r²SCAN+rVV10 predicts that K2HgSiS4 [#5] has a zz component of the Si electric-field-gradient tensor in its principal axis system of -2.78 ×10²¹ V/m² and a η of the EFG at Si of 0.25. r²SCAN+rVV10 predicts that LaMnInSe3 [#62] has a zz component of the La electric-field-gradient tensor in its principal axis system of 5.33 ×10²¹ V/m², a η of the EFG at La of 0.81, an absolute value of the nuclear quadrupole coupling constant of lanthanum of 26.5 MHz, a highest nuclear quadrupole resonance frequency of lanthanum of 5.29 MHz, a zz component of the Mn electric-field-gradient tensor in its principal axis system of 3.68 ×10²¹ V/m² and a η of the EFG at Mn of 0.59. r2SCAN meta-GGA gives Sc4PdCu2In [#166] a zz component of the Pd electric-field-gradient tensor in its principal axis system of 2.76 ×10²¹ V/m², a η of the EFG at Pd of 0.00, an absolute value of the nuclear quadrupole coupling constant of palladium of 44.0 MHz, a highest nuclear quadrupole resonance frequency of palladium of 13.2 MHz, a zz component of the Cu electric-field-gradient tensor in its principal axis system of -0.07 ×10²¹ V/m² and a η of the EFG at Cu of 0.00. r2SCAN meta-GGA predicts that CrRh3 [Pm-3m] has a zz component of the Cr electric-field-gradient tensor in its principal axis system of 0.00 ×10²¹ V/m², a zz component of the Rh electric-field-gradient tensor in its principal axis system of -1.77 ×10²¹ V/m² and a η of the EFG at Rh of 0.00. r2SCAN meta-GGA predicts that BaGe6 [#63] has a zz component of the Ba electric-field-gradient tensor in its principal axis system of 3.76 ×10²¹ V/m², a η of the EFG at Ba of 0.48, an absolute value of the nuclear quadrupole coupling constant of barium of 21.5 MHz and a highest nuclear quadrupole resonance frequency of barium of 11.1 MHz. r2SCAN meta-GGA predicts that VNi7As2 [I4/mmm] has a zz component of the V electric-field-gradient tensor in its principal axis system of 1.36 ×10²¹ V/m², a η of the EFG at V of 0.00, an absolute value of the nuclear quadrupole coupling constant of vanadium of 1.71 MHz, a highest nuclear quadrupole resonance frequency of vanadium of 0.367 MHz, a zz component of the As electric-field-gradient tensor in its principal axis system of 0.12 ×10²¹ V/m² and a η of the EFG at As of 0.00. r2SCAN meta-GGA gives Y2PdGa10 [#139] a zz component of the Y electric-field-gradient tensor in its principal axis system of 2.20 ×10²¹ V/m², a η of the EFG at Y of 0.00, a zz component of the Pd electric-field-gradient tensor in its principal axis system of 1.93 ×10²¹ V/m², a η of the EFG at Pd of 0.00, an absolute value of the nuclear quadrupole coupling constant of palladium of 30.8 MHz and a highest nuclear quadrupole resonance frequency of palladium of 9.24 MHz. r²SCAN+U gives Bi2ZnFeO6 [R3] a zz component of the Zn electric-field-gradient tensor in its principal axis system of 2.54 ×10²¹ V/m², a η of the EFG at Zn of 0.09, an absolute value of the nuclear quadrupole coupling constant of zinc of 7.49 MHz, a highest nuclear quadrupole resonance frequency of zinc of 2.24 MHz, a zz component of the Fe electric-field-gradient tensor in its principal axis system of 3.22 ×10²¹ V/m² and a η of the EFG at Fe of 0.18.